Calculated properties

Within r²SCAN, Sr<sub>2</sub>WO<sub>5</sub> (Pnma, orthorhombic) is found to have a mean Bader basin volume (Sr) of 16.3 Å³, a mean Bader basin volume (W) of 8.6 Å³ and a mean Bader basin volume (O) of 13.7 Å³.